First-principles data

HSE06 run on aluminum nitride, nearest-neighbor S_N–Si_Al pair, charge +1, spin 1/2, about Cs symmetry, nucleus: Al with 4 N at 1.88 to 1.94 Å, 2.65 Å from the atom with the most spin, mean of 2 alike (remark: the isotropic part lacks core polarization) finished: isotropic hyperfine parameter a for ²⁷Al = -12.8 MHz, b(²⁷Al) = (A_∥ − A_iso)/2 = 5.38 MHz